Calculated properties

Crystal & Symmetry & System & Functional & Remark & Result \\
\hline
SrPb4S5 & Immm & - & MACE-MPA-0 (machine-learned potential) & - & compression modulus 50 GPa \\
Li2Tl2STe3 & C2 & +1% biaxial strain in the (001) plane & HSE06 hybrid DFT & - & softest optical mode frequency at q = 0 (negative if unstable) 42.70 cm⁻¹ \\
SrAgO2 & C2/m & +1.2% uniaxial strain parallel to [001] & r2SCAN+D3(BJ) & doubtful & average high-frequency dielectric constant 9.329; long-wavelength refractive index n_∞ averaged over polarisation directions 3.054 \\
Na2LiPb & F-43m & - & DFT (PBEsol) & - & formation enthalpy -0.17 eV/atom \\
Sc2CaSnO6 & R3 & - & LAK & doubtful: it includes the strain energy of another functional's geometry & formation enthalpy -3.21 eV/atom \\
V3Nb3Pt2 & R32 & - & SevenNet-0 (machine-learned potential) & - & compression modulus 201 GPa \\
V4InGaC2 & P-6m2 & - & MACE-MPA-0 (machine-learned potential) & - & mean atomic volume 12.7 Å³ per atom \\
Cu2Co2PtNi & P4/mmm & - & HLE17 & - & total magnetic moment per atom 0.65 μ_B/atom \\
LaRu2SiAs & I4mm & - & r2SCAN+SOC & - & mean density of states in a window of roughly ±0.2 eV centred on E_F 0.426 states/eV per atom \\
Cs2KInBr2Cl2 & P2/m & - & DFT (PBEsol) & - & CBM effective mass 0.65 m_e \\
MnRh & Pmma & - & PBEsol+DMFT & - & largest long-lived d-shell local moment in the paramagnetic state 2.427 μ_B; maximum equal-time d-shell moment 3.011 μ_B \\
Ag3TiF7 & R3m & - & DFT (PBEsol) & - & mean atomic volume 13.0 Å³ per atom \\